DFT results

Compound	Symmetry	Case	Functional	Remark	Result
α-Al2O3	-	H interstitial defect complexed with a Mg substitutional on Al (H_i–Mg_Al), charge -1, spin 1/2, about C3 symmetry, nucleus: O with 3 Al at 1.82 to 1.91 Å and 1 Mg at 1.99 Å, 2.1 Å from the atom with the most spin, mean of 3 alike	DD-PBE0 on HSE06 geometries	this charge is never the stable one; the sign means little, as η is near 1	quadrupole coupling eQVzz/h of ¹⁷O 2.22 MHz
monoclinic HfO2	P21/c	Y on Hf's site, charge +1, spin 1, about C1 symmetry, nucleus: O with 3 Hf at 2.05 to 2.16 Å, 2.67 Å from the atom with the most spin	r2SCAN on HSE06 geometries	a lower, rearranged state exists	quadrupole coupling eQVzz/h of ¹⁷O 0.99 MHz; net spin on the atom (in its Voronoi cell) 0.075 electrons
α-quartz SiO2	-	H interstitial defect complexed with a Zr substitutional on Si (H_i–Zr_Si), charge 0, spin 1/2, about C1 symmetry, nucleus: O with 2 Si at 1.61 to 1.62 Å, 3.36 Å from the atom with the most spin	r2SCAN on HSE06 geometries	this charge is never the stable one	quadrupole coupling eQVzz/h of ¹⁷O -5.16 MHz; net spin on the atom (in its Voronoi cell) 0.035 electrons
InGaZnO4	P2/m, no. 10	Co substitutional on Ga (CoGa), Ga and Zn ordered in rows, charge 0, spin 2, about Cs symmetry, nucleus: O with 1 Ga at 1.88 Å, 2 Zn at 1.97 Å and 1 Co at 2.16 Å, 2.16 Å from the atom with the most spin	PBEsol on HSE06 geometries	the sign means little, as η is near 1	quadrupole coupling eQVzz/h of ¹⁷O -2.20 MHz
HfZrO4	Pc, no. 7	Fe substitutional on Hf (FeHf), polar orthorhombic phase, Hf and Zr in alternate (001) planes, charge 0, spin 3, about C1 symmetry, nucleus: O with 2 Zr at 2.02 to 2.15 Å and 1 Fe at 2.03 Å, 2.03 Å from the atom with the most spin	PBEsol on HSE06 geometries	a lower, rearranged state exists; not a gapped ground state in this method; the sign means little, as η is near 1	quadrupole coupling eQVzz/h of ¹⁷O -1.95 MHz